compound; space group; system; theory; remark; net spin magnetic moment per cell [μB]
ZrFeNi4; F-43m; Pt_{Ni} center, site fraction 1/16; r2SCAN; doubtful; 16.45